DFT results

compound  case  theory  remark  result
Si(OH)3-GeH3 + H2O2 reaction in water (Si–Ge bond oxidation, cluster model of SiGe)  3 extra explicit H2O, [etchant] = 1 M, multistep oxidation pathway  ωB97M-V/SMD//B3LYP-D4  this method missed its lab check  electronic energy of the reactant complex relative to the separated reactants -43.7 kJ/mol; electronic energy of the first transition state relative to the separated reactants (Si-O forms and H transfer) 12.2 kJ/mol; electronic energy of the intermediate relative to the separated reactants (adduct) 7.5 kJ/mol; electronic energy of the second transition state relative to the separated reactants (Ge-O forms, Si-Ge breaks, O-O breaks and 2 H transfers) 31.6 kJ/mol; electronic energy of the product complex relative to the separated reactants -522.8 kJ/mol
H2O2-induced Ge–Si bond oxidation with F⁻ participation in aqueous medium for a cluster mimicking SiGe (Ge(SiH3)(OH)2-SiH3)  +3 explicit H2O, [preassociated etchant] = 1 M, stepwise oxidation  ωB97M-V/SMD//B3LYP-D4  this method missed its lab check  electronic energy of the reactant complex relative to the separated reactants -47.5 kJ/mol; electronic energy of the first intermediate relative to the separated reactants (with the bond whole) -49.0 kJ/mol; electronic energy of the second transition state relative to the separated reactants (Si-O forms, Ge-Si breaks and H transfer) -10.6 kJ/mol; electronic energy of the second intermediate relative to the separated reactants (with the bond broken and nothing in its place) -60.5 kJ/mol; electronic energy of the third transition state relative to the separated reactants (Si-F breaks) -11.6 kJ/mol; electronic energy of the third intermediate relative to the separated reactants (with the bond broken and nothing in its place) -36.8 kJ/mol
the aqueous cleavage of the Si-N bond of Si(OH)3-N(SiH3)2 (a cluster model of silicon nitride) by H2F3⁻  3 further explicit waters, etchant at 1 mol/L, associative path  ωB97M-V/SMD//B3LYP-D4  this method missed its lab check  electronic energy of the reactant complex relative to the separated reactants -63.1 kJ/mol; electronic energy of the first transition state relative to the separated reactants (Si-F forms) -23.4 kJ/mol; electronic energy of the first intermediate relative to the separated reactants (adduct) -44.2 kJ/mol; electronic energy of the second transition state relative to the separated reactants (H transfer) -29.2 kJ/mol; electronic energy of the second intermediate relative to the separated reactants (adduct) -65.5 kJ/mol; electronic energy of the third transition state relative to the separated reactants (Si-N breaks) -64.4 kJ/mol
hydrolysis of the Si–C bond of Si(CH3)2(OH)-CH3 (a low-k organosilicate cluster model) in aqueous solution  3 further explicit waters, in pure water, dissociative path  ωB97M-V/SMD//B3LYP-D4  this method missed its lab check  electronic energy of the reactant complex relative to the separated reactants -27.0 kJ/mol; electronic energy of the first transition state relative to the separated reactants (Si-C breaks and 3 H transfers) 163.1 kJ/mol; electronic energy of the intermediate relative to the separated reactants (with the bond broken and nothing in its place) 87.3 kJ/mol; electronic energy of the product complex relative to the separated reactants -118.8 kJ/mol
the aqueous cleavage of the Si-N bond of Si(NH2)2F-NHSiH3 (a cluster model of silicon nitride) by water (helped by H2PO4⁻)  3 further explicit waters, etchant at 1 mol/L, associative path  ωB97M-V/SMD//B3LYP-D4  this method missed its lab check  electronic energy of the reactant complex relative to the separated reactants -44.0 kJ/mol; electronic energy of the first transition state relative to the separated reactants (Si-O forms) -28.7 kJ/mol; electronic energy of the first intermediate relative to the separated reactants (adduct) -47.4 kJ/mol; electronic energy of the second transition state relative to the separated reactants (H transfer) -42.2 kJ/mol; electronic energy of the second intermediate relative to the separated reactants (adduct) -61.2 kJ/mol; electronic energy of the third transition state relative to the separated reactants (H transfer) -59.9 kJ/mol
the aqueous cleavage of the Si-Si bond of Si(OH)F2-SiH3 (a cluster model of silicon) by F⁻  3 further explicit waters, etchant at 1 mol/L, associative path  ωB97M-V/SMD//B3LYP-D4  this method missed its lab check  electronic energy of the reactant complex relative to the separated reactants -44.4 kJ/mol; electronic energy of the first transition state relative to the separated reactants (Si-F forms) -54.3 kJ/mol; electronic energy of the first intermediate relative to the separated reactants (adduct) -86.5 kJ/mol; electronic energy of the second transition state relative to the separated reactants (Si-Si breaks) -6.1 kJ/mol; electronic energy of the second intermediate relative to the separated reactants (with the bond broken and a new group on the center) -15.8 kJ/mol; electronic energy of the third transition state relative to the separated reactants (2 H transfers) -7.6 kJ/mol
Si-Si bond cleavage by aqueous OH⁻ at SiH2-SiH2 in the SiH2(SiH2)3 ring cluster model of amorphous silicon  direct mechanism with no adduct intermediate, 3 additional explicit waters, etchant concentration 1 mol/L  ωB97M-V/SMD//B3LYP-D4  this method missed its lab check  electronic energy of the reactant complex relative to the separated reactants -36.2 kJ/mol; electronic energy of the first transition state relative to the separated reactants (Si-O forms and Si-Si breaks) -8.7 kJ/mol; electronic energy of the intermediate relative to the separated reactants (with the bond broken and a new group on the center) -97.3 kJ/mol; electronic energy of the second transition state relative to the separated reactants (H transfer) -60.0 kJ/mol; electronic energy of the product complex relative to the separated reactants -172.7 kJ/mol
aqueous reaction in which HCl breaks the Sn-O bond of the Sn(CH3)(OH)2-OSn(OH)2CH3 cluster (a model for a tin-oxo metal oxide resist)  with 3 extra waters treated explicitly, 1 mol L⁻¹ preassembled etchant, metal first coordinates the incoming group  ωB97M-V/SMD//B3LYP-D4  this method missed its lab check; includes the metal's uptake of water; the metal may hold too few waters; forms with a further bridge, which can be much lower, were left out  electronic energy of the reactant complex relative to the separated reactants -99.9 kJ/mol; electronic energy of the first transition state relative to the separated reactants (Sn-Cl forms and H transfer) -64.1 kJ/mol; electronic energy of the intermediate relative to the separated reactants (with the bond whole and a new group other than water on the metal) -142.6 kJ/mol; electronic energy of the product complex relative to the separated reactants -118.5 kJ/mol
HF-mediated V–O bond scission in the V2O5 model cluster VO(OH)2-OVO(OH)2 in water  microsolvated by 3 extra waters, 1 mol/L etchant, metal binds the entering ligand first  ωB97M-V/SMD//B3LYP-D4  this method missed its lab check; includes the metal's uptake of water; the metal may hold too few waters; forms with a further bridge, which can be much lower, were left out  electronic energy of the reactant complex relative to the separated reactants -33.2 kJ/mol; electronic energy of the first transition state relative to the separated reactants (V-F forms) -25.6 kJ/mol; electronic energy of the intermediate relative to the separated reactants (with the bond whole and a new group other than water on the metal) -69.0 kJ/mol; electronic energy of the second transition state relative to the separated reactants (V-O breaks) -24.1 kJ/mol; electronic energy of the product complex relative to the separated reactants -41.6 kJ/mol
As-doped oxide etching by HF(aq) (cluster SiF3-OAs(OH)2, Si-O bond broken)  associative pathway, 3 additional explicit waters, etchant concentration 1 mol/L  ωB97M-V/SMD//B3LYP-D4  this method missed its lab check  electronic energy of the reactant complex relative to the separated reactants -28.7 kJ/mol; electronic energy of the first transition state relative to the separated reactants (Si-F forms and H transfer) -21.8 kJ/mol; electronic energy of the first intermediate relative to the separated reactants (adduct) -71.9 kJ/mol; electronic energy of the second transition state relative to the separated reactants (Si-O forms) -43.8 kJ/mol; electronic energy of the second intermediate relative to the separated reactants (adduct) -63.5 kJ/mol; electronic energy of the third transition state relative to the separated reactants (H transfer) -62.4 kJ/mol
reaction of the HF2⁻ anion with VO(OH)2–OVO(OH)2 (model compound for V2O5) that cleaves the V–O linkage in water  microsolvated by 3 extra waters, 1 mol/L etchant, metal binds the entering ligand first  ωB97M-V/SMD//B3LYP-D4  this method missed its lab check; includes the metal's uptake of water; the metal may hold too few waters; forms with a further bridge, which can be much lower, were left out  electronic energy of the reactant complex relative to the separated reactants -64.7 kJ/mol; electronic energy of the first transition state relative to the separated reactants (V-F forms and H transfer) -35.6 kJ/mol; electronic energy of the first intermediate relative to the separated reactants (with the bond whole and a new group other than water on the metal) -83.5 kJ/mol; electronic energy of the second transition state relative to the separated reactants (V-F forms and H transfer) -66.7 kJ/mol; electronic energy of the second intermediate relative to the separated reactants (with the bond whole and a new group other than water on the metal) -77.5 kJ/mol; electronic energy of the third transition state relative to the separated reactants (V-O breaks) -67.4 kJ/mol
aqueous cleavage of the Ti-N bond of Ti(OH)3-NHTi(OH)3 (a cluster model of the oxidised surface of a nitride of Ti) by acetic acid  microsolvated by 3 extra waters, 1 mol/L etchant, metal binds the entering ligand first  ωB97M-V/SMD//B3LYP-D4  this method missed its lab check; includes the metal's uptake of water; the metal may hold too few waters; forms with a further bridge, which can be much lower, were left out  electronic energy of the reactant complex relative to the separated reactants -92.6 kJ/mol; electronic energy of the first transition state relative to the separated reactants (Ti-O forms) -60.8 kJ/mol; electronic energy of the intermediate relative to the separated reactants (with the bond whole and a new group other than water on the metal) -100.9 kJ/mol; electronic energy of the second transition state relative to the separated reactants (Ti-N breaks) -62.9 kJ/mol; electronic energy of the product complex relative to the separated reactants -145.8 kJ/mol
reaction of the H2F3⁻ anion with Si(OSiH3)3–OH (model compound for SiO2) that cleaves the Si–O linkage in water  associative pathway, 3 additional explicit waters, etchant concentration 1 mol/L  ωB97M-V/SMD//B3LYP-D4  this method missed its lab check  electronic energy of the reactant complex relative to the separated reactants -38.8 kJ/mol; electronic energy of the first transition state relative to the separated reactants (Si-F forms and H transfer) -18.6 kJ/mol; electronic energy of the intermediate relative to the separated reactants (adduct) -61.3 kJ/mol; electronic energy of the second transition state relative to the separated reactants (Si-O breaks) -46.3 kJ/mol; electronic energy of the product complex relative to the separated reactants -88.8 kJ/mol
reaction of the SiO2 model cluster SiF3-OSiH3 with OH⁻ and N(CH3)4⁺ in water that breaks the Si–O bond  3 additional explicit water molecules, 1 M preassociated etchant, associative pathway  ωB97M-V/SMD//B3LYP-D4  this method missed its lab check  electronic energy of the reactant complex relative to the separated reactants -21.2 kJ/mol; electronic energy of the first intermediate relative to the separated reactants (adduct) -162.0 kJ/mol; electronic energy of the second transition state relative to the separated reactants (Si-O forms) -126.4 kJ/mol; electronic energy of the second intermediate relative to the separated reactants (adduct) -143.3 kJ/mol; electronic energy of the third transition state relative to the separated reactants (2 H transfers) -93.9 kJ/mol; electronic energy of the third intermediate relative to the separated reactants (adduct) -119.2 kJ/mol
aqueous-phase scission of the silicon–germanium bond in SiH2(OH)-GeH3 (a molecular model for SiGe) by the F⁻ ion  associative pathway, 3 additional explicit waters, etchant concentration 1 mol/L  ωB97M-V/SMD//B3LYP-D4  this method missed its lab check  electronic energy of the reactant complex relative to the separated reactants -43.7 kJ/mol; electronic energy of the first intermediate relative to the separated reactants (adduct) -42.6 kJ/mol; electronic energy of the second transition state relative to the separated reactants (Si-Ge breaks) -36.3 kJ/mol; electronic energy of the second intermediate relative to the separated reactants (with the bond broken and a new group on the center) -43.5 kJ/mol; electronic energy of the third transition state relative to the separated reactants (H transfer) -22.8 kJ/mol; electronic energy of the product complex relative to the separated reactants -112.1 kJ/mol
oxidation by aqueous HO2⁻ of the Ge–Ge bond in germanium modeled as a GeH(GeH3)2–GeH3 cluster  extra explicit H2O: 3, etchant: 1 mol/L, mechanism: one-step oxidation  ωB97M-V/SMD//B3LYP-D4  this method missed its lab check  electronic energy of the reactant complex relative to the separated reactants -29.0 kJ/mol; electronic energy of the transition state relative to the separated reactants (2 Ge-O bonds form, Ge-Ge breaks and O-O breaks) 66.2 kJ/mol; electronic energy of the product complex relative to the separated reactants -370.0 kJ/mol